| formula | case | functional | remark | transition level below conduction band (+1/-1) [eV] |
|---|---|---|---|---|
| substitutional Cl at the O site in amorphous InGaZnO4 | O site with Ga–O = 1.83 Å and Zn–O = 1.93, 1.96 Å before defect formation | HISS | a learned potential made the glass; not checked against measurements; one site in one model; includes a lasting rearrangement of the glass | -0.90 |